Computed values

rev-vdW-DF2 gives I on tetragonal WSi2(112), Si-terminated and precovered with 6.4 I adatoms/nm² (periodic surface cell of 1.24 square nanometres) (remark: the surface itself rearranges) a shortest I–Si bond length between adsorbate and surface of 2.56 Å and a shortest I–W bond length between adsorbate and surface of 2.83 Å.